Compound & Case & Theory & Remark & Adsorption energy of the reacted state relative to the gas-phase molecule (negative if exothermic) [eV] \\
\hline
SiCl4 adsorbed on bare Si(100), with buckled dimers (p(2×2)) & coverage 0.85 per nm², reacted: split into SiCl3 (on Si) and Cl (on Si), 1 Si-Cl bond opened & ωB97M-V//r2SCAN+rVV10 & the same calculation in r2SCAN+rVV10 missed its lab check; other products may be lower & -2.75 \\
ClF3 adsorbed on amorphous SiO2 with 4.1 Si-CH3 per nm² & coverage 0.69 per nm², reacted: split into FCl (unbound), CH3F (with CH3 from the surface, unbound) and F (on Si), 2 Cl-F bonds opened & ωB97M-V//r2SCAN+rVV10 & not checked against measurements; one small patch, and a learned potential made the glass; other products may be lower & -6.47 \\
GeCl4 adsorbate on a clean TiO2(101) substrate (anatase phase) & coverage 0.86 per nm², reacted: split into GeCl3 (on O and Ti) and Cl (on Ti), 1 Ge-Cl bond opened & ωB97M-V//r2SCAN+rVV10 & not checked against measurements; other products may be lower & -1.27 \\
OH adsorbed on bare Ta(110) & coverage 0.81 per nm², reacted: split into O (on Ta) and H (on Ta), 1 O-H bond opened & RPBE & the same calculation in r2SCAN+rVV10 missed its lab check; other products may be lower & -6.07 \\
BCl3 adsorbed on bare Co(0001) & coverage 1.19 per nm², reacted: split into BCl (on Co) and 2 × Cl (on Co), 2 B-Cl bonds opened & r2SCAN+rVV10 & this method missed its lab check; other products may be lower & -3.14 \\
H2Se on Ru(0001) with one hcp-hollow O per four surface Ru atoms in a (2×2) arrangement & coverage 0.99 per nm², reacted: split into SeH (on Ru) and H (on Ru), 1 Se-H bond opened & vdW-DF2 & not checked against measurements; other products may be lower & -1.20 \\
COS adsorbed on bare RuAl(110) & coverage 1.00 per nm², reacted: split into CO (on Ru) and S (on Al and Ru), 1 S-C bond opened & vdW-DF2 & the same calculation in r2SCAN+rVV10 missed its lab check; other products may be lower & -3.13 \\
HCl on amorphous Si3N4 (4.3 NH2 and 4.3 NH per nm²) & coverage 0.86 per nm², reacted: split into Cl (unbound) and H (on N), 1 Cl-H bond opened & RPBE-D3//r2SCAN+rVV10 & not checked against measurements; one small patch, and a learned potential made the glass; the surface is metastable, as it has a lower form; other products may be lower & -1.30 \\
SiCl4 adsorbed on bare wurtzite-phase ZnO(10-10) & coverage 0.75 per nm², reacted: split into SiCl3 (on O and Zn) and Cl (on Zn), 1 Si-Cl bond opened & RPBE-D3//r2SCAN+rVV10 & not checked against measurements; other products may be lower & -2.44 \\
CF2 adsorbed on bare AlN(10-10) & coverage 1.08 per nm², reacted: split into CF (on Al and N) and F (on Al), 1 C-F bond opened & rev-vdW-DF2//r2SCAN+rVV10 & not checked against measurements; other products may be lower & -4.87 \\
GaN(0001) with OH on three of every four top Ga atoms and H2O on the fourth, with adsorbed CO & coverage 0.95 per nm², reacted: CHO2 (with OH from the surface, on Ga) & ωB97M-V//r2SCAN+rVV10 & not checked against measurements; the slab has an unscreened polarization field; the surface is metastable, as it has a lower form; other products may be lower & -0.64 \\
Si(nPr)Cl3 adsorbed on hydroxylated monoclinic ZrO2(-111), with 4.5 bridging OH per nm² & coverage 0.75 per nm², reacted: split into SiC3H7Cl2 (on O and Zr) and Cl (on Zr), 1 Si-Cl bond opened & rev-vdW-DF2//r2SCAN+rVV10 & not checked against measurements; other products may be lower & -2.11 \\